Calculations on Ni substituting for Ag in NaAg3S2 in Fd-3m (1 in 12) with BLYP yield a net spin moment of the cell of 1 μB and a largest spin moment on one atom of 0.728 μB.
Calculations on a neutral palladium monovacancy (site 2 of 2) in Pd3Zr in I4/mmm (Zr-rich limit, 32-atom supercell) with MACE-MPA-0 (machine-learned potential) yield a defect formation energy of 0.94 eV.